{"formula": "hexagonal CoPtNi6", "sg": "P-6m2", "case": "neutral cobalt antisite on the nickel site (site 1 of 2), 24-atom supercell", "xc": "r2SCAN", "average outward displacement of the defect's nearest neighbors [Å]": -0.004, "greatest distance moved by any host atom [Å]": 0.027}
{"formula": "triclinic Pt5Cu6", "sg": "P1", "case": "neutral platinum monovacancy (site 2 of 5), 33-atom supercell", "xc": "r2SCAN", "average DOS within approximately ±0.4 eV of the Fermi level [states/eV per atom]": 0.649}
{"formula": "α-B", "sg": "R-3m", "case": "(10-11) surface, 4.0 Å film", "xc": "r2SCAN", "valence band maximum below the vacuum level [eV]": 5.28}
{"formula": "tetragonal LaCuOTe", "sg": "P4/nmm", "case": "neutral lanthanum monovacancy, 32-atom simulation cell, with respect to the elemental phases", "xc": "r2SCAN", "defect formation energy [eV]": 7.48}
{"formula": "Al6P5Sb", "sg": "C2", "case": "(100) surface, 17.7 Å film", "xc": "WC", "valence band maximum below the vacuum level [eV]": 5.21}
{"formula": "trigonal ordered WS0.5Se0.5Te", "sg": "P3m1", "xc": "HSE06", "calculated largest gap near E_F [eV]": 0.939, "calculated energy separation between the highest filled and lowest empty states [eV]": 0.939}
{"formula": "MoCo3Al2", "sg": "P4/mmm", "case": "(110) surface, 5.8 Å film", "xc": "EAM (force field)", "surface energy [J/m²]": 1.65}
{"formula": "Pb2Ge8SeS3Te6", "sg": "Cm", "xc": "PBEsol", "remark": "doubtful", "effective mass of electrons [m₀]": 0.22}
{"formula": "hexagonal GdGa2", "sg": "P6/mmm", "case": "(11-20) surface, film 4.2 angstroms in thickness", "xc": "PBEsol+SOC", "average DOS within approximately ±0.2 eV of the Fermi level [states/eV per atom]": 1.227, "largest local magnetic moment (spin contribution) [μB]": 6.814, "largest absolute orbital contribution to an atom's magnetic moment [μB]": 0.137}
{"formula": "In3Ga5Te4Se4", "sg": "Pm", "case": "neutral Se-on-Te antisite (site 4 of 4), 32-atom cell, from the pure elements", "xc": "HSE06+D3(BJ)", "remark": "doubtful: it includes the strain energy of another functional's geometry", "defect formation energy [eV]": -0.38}
{"formula": "tetragonal ordered Hf0.5Ti0.5VGe", "sg": "I4mm", "case": "niobium at the vanadium position, substituted fraction x = 1/10", "xc": "PBEsol", "average DOS within approximately ±0.4 eV of the Fermi level [states/eV per atom]": 0.598}
{"formula": "monoclinic ordered NiGe0.5Si0.5", "sg": "P21/m", "case": "(001) surface, film 17.0 angstroms in thickness", "xc": "r2SCAN", "mean nearest-neighbour distance [Å]": 2.289, "film thickness (nucleus to nucleus) [Å]": 16.07, "minimum distance between any two atoms [Å]": 2.245}